First-principles data

crystal & space group & system & experiment & method & work function [eV] \\
\hline
niobium silicide (Nb6Si5) & Ibam & (211)-oriented surface & - & r2SCAN & 4.28 \\
vanadium germanide (V5Ge3) & P6_3/mcm & (10-10)-oriented surface & - & r2SCAN & 4.82 \\
titanium manganese arsenide (TiMnAs2) & P-3m1 & (10-10)-oriented surface & - & r2SCAN & 4.98 \\
LaMg2Ni9 intermetallic & R-3m & (10-11)-oriented surface & - & r2SCAN & 3.24 \\
zirconium nickel germanide (Zr2NiGe2) & C2/m & (10-1)-oriented surface, NSP calculation & - & r2SCAN & 3.95 \\
strontium gold germanide (Sr2Au6Ge3) & P-62m & (10-10)-oriented surface & - & r2SCAN & 4.25 \\
barium scandium oxide (BaSc2O2) & I4/mmm & (107)-oriented surface & - & r2SCAN+rVV10 & 2.82 \\
C54 TiSi2 & Fddd & (111) surface & TiSi2 (Fddd): work function = 3.95 eV & PBEsol & 4.54 \\